Simulation summary

underdense amorphous InGaZnO4 of density 4.75 g/cm³, In atom (neighbours O at 2.09, 2.13, 2.20, 2.25, 2.30 and 2.44 Å; nearest metal Zn at 2.88 Å; 3.87 Å from the defect) at an O vacancy (charge +1; the missing O was bonded to 1 In and 3 Zn; nearest metals In at 2.1 Å, Zn at 2.1 Å, Zn at 2.4 Å, Zn at 3.0 Å and Zn at 3.1 Å) by r²SCAN (remark: a learned potential made the glass; it may ionize in a larger cell; this form is never the stable one in HSE06) → site-projected s spin magnetisation (PAW sphere) 0.005 electrons, spin-up minus spin-down p occupancy of the atom's PAW sphere -0.001 electrons, local d spin magnetization in the PAW sphere 0.000 electrons
a 5-layer stack of BN in Ab Bc Ca Ab Ba stacking, sites lettered from the bottom, anions in capitals by rev-vdW-DF2 with spin-orbit coupling (remark: not checked against measurements) → conduction band edge at M with respect to the vacuum level above the slab -1.752 eV, proportion of the conduction-band-edge state localised in layer 1 from the bottom 1 %, proportion of the conduction-band-edge state localised in layer 2 from the bottom 6 %, proportion of the conduction-band-edge state localised in layer 3 from the bottom 22 %, proportion of the conduction-band-edge state localised in layer 4 from the bottom 46 %, proportion of the conduction-band-edge state localised in layer 5 from the bottom 26 %
antipolar orthorhombic (Pbca) Hf0.5Zr0.5O2 with La on 6.25% of the cation sites and compensating vacancies on 1.56% of the O sites, stress-free, one quasi-random Hf15Zr15La2O63 cell by r2SCAN+rVV10 → cell volume per cation 33.93 Å^3
Na_Ta in a-Cu50Ta50, avg. over sites by r²SCAN (remark: a learned potential made the glass) → atoms-in-molecules (AIM) charge on Na 0.72 e, volume assigned to sodium by Bader partitioning of the charge density 7.1 Å^3, Na magnetic moment 0.0 Bohr magnetons, nearest-neighbour distance from Na 2.54 Å
amorphous Si36O75H6 cell representing SiO2 with one OH per six silicon atoms, reaction Si-O + HF → Si-F + H-O of one molecule with one Si-O bond, site selected as typical, Si–O distance 1.62 Å, first shell of 4 O for the attacked Si and 2 Si for the leaving O, Si–O–Si = 131° by r2SCAN+rVV10 (remark: barely checked against measurements; the glass is a bond-switching model; probably about 0.2 eV too low, to judge by coupled cluster on molecules; the attacked bond doesn't fully break) → ΔE‡ (relative to the separated gas molecule and glass) 0.89 eV, barrier height from the molecule's lowest-energy configuration adjacent to the bond 0.72 eV
gaseous tantalum pentaiodide (TaI5), Ta atom (bonded to 5 I), isolated gas-phase molecule by r2SCAN ΔSCF on r2SCAN+rVV10 geometries (remark: its lab check passed, but lacked some of these elements; its calibration, in a metal, may not carry over; less sure for a transition metal in a compound) → E_B(Ta 4f7/2) (E_vac = 0, calibrated to one experimental line) 32.25 eV
amorphous HfO2 on an amorphous Al2O3 substrate, O atom (bonded to 3 Hf at 2.03 to 2.19 Å; 4.9 Å from the defect's centre; 4.1 Å into the amorphous HfO2 from the interface) at an O vacancy (charge 0; 0.3 Å into the amorphous Al2O3 from the interface) in a stack by HSE06 ΔSCF (remark: atoms' shifts narrowly missed their lab check; one small model of the interface) → oxygen 1s binding energy minus its average over the interior of the amorphous HfO2 lacking the defect -0.44 eV
gas-phase dissociative ionization e⁻ + GaH3(thf) → GaH3⁺ (as loosely held pieces) + THF + 2 e⁻, thf: tetrahydrofuran by CCSD(T)//ωB97X-D3(BJ) (remark: not checked against measurements) → E_th (thermochemical, 0 K) 11.06 eV
Pbcn HfO2, on a (001) polar-phase template at -3% epitaxial strain, each phase in its own minimum-energy orientation by GGA-PBEsol (remark: not checked against measurements) → shortest edge length of the pseudo-cubic unit cell 4.867 Å, middle pseudocubic lattice parameter 5.071 Å, longest pseudocubic axis 5.800 Å
LiCaSi2 (Pnma), r2SCAN structure, axes b < a < c by PBEsol + Boltzmann transport with a constant mean free path (remark: the same calculation in r2SCAN missed its lab check; so anisotropic that a polycrystal's value can lie far from the mean) → normal Hall coefficient at 295 K (low field along a, negative for n-type conduction) 4.50 ×10⁻¹⁰ m³/C, ordinary low-field Hall coefficient R_H for B ∥ b at 295 K (negative for electrons) 8.38 ×10⁻¹⁰ m³/C, ordinary Hall coefficient R_0 in the low-field limit (T = 295 K, H ∥ c, negative for electrons) 4.96 ×10⁻¹⁰ m³/C, ordinary ⟨R_H⟩ (295 K, B → 0, orientation average) 5.95 ×10⁻¹⁰ m³/C
the reaction CHCCHC* → CHCCC* + H* on Al-terminated θ-CuAl2(001) by optB88-vdW//rev-vdW-DF2 (remark: not checked against measurements; the surface itself rearranges) → energy of reaction with all species adsorbed separately 0.18 eV
HfO2/SiO2 gate stack on Si(001), O atom (bonded to 2 Si at 1.62 Å with an angle of 147°; 3.4 Å from the defect's centre; 2.5 Å into the amorphous SiO2 from the Si/SiO2 interface at the channel's upper face) at a Si dangling bond (backed by two Si and one O) with added CH3 (charge 0; 0.2 Å into the amorphous SiO2 from the Si/SiO2 interface at the channel's upper face) in a stack by HSE06 ΔSCF (remark: atoms' shifts narrowly missed their lab check; one small model of the interface) → O 1s binding energy shift with respect to the average peak position within the amorphous SiO2 on top of the channel without the defect 0.00 eV
Si(001) surface covered with Si4O5N2, Si dangling bond (backed by three Si, a model of the Pb1 centre) near the interface, 1.0 Å into the Si from interface 2, total charge 0, reaction: Si-H + H2O → Si-OH + H2 by r2SCAN + transition-state theory with a kT/h prefactor (remark: one path at one site in one model; the bonds that change differ from those named; not checked against measurements) → log₁₀ of the forward reaction rate (s⁻¹) including zero-point energy at 125 °C -11.7, log₁₀ of the forward reaction rate (s⁻¹) including zero-point energy at 400 °C -1.4
zinc blende AlP (F-43m, no. 216), yttrium dopant on an aluminum site (YAl) by DD-RSH-CAM → lowest stable charge state q 0.00 e
uncoated TiN(100) substrate, ordered monolayer of the phosphonic acid C8H19O3P (R-PO(OH)2 → RPO3H* + ½ H2, R = octyl), Γ = 3.74 molecules nm⁻², 1/cell by rev-vdW-DF2 (remark: this kind of calculation missed its lab check; such tilts were far too large) → tail tilt angle θ from the surface normal 51 degrees
F_O defect in a-In-Ga-Zn-O with a cation ratio of In:Ga:Zn = 5:1:3, on a fourfold-coordinated O site with Zn (1.91, 1.98 Å) and In (2.29, 2.50 Å) neighbors in the defect-free host by HSE06 (remark: a learned potential made the glass; not checked against measurements; one site in one model; includes a lasting rearrangement of the glass) → ΔE_rxn of O vacancy filling (½F2 reference, charge 0 → +1, E_F = E_C, negative when favored) -5.56 eV, ΔE_rxn of O vacancy filling (½F2 reference, charge +2 → +1, E_F = E_C, negative when favored) -4.37 eV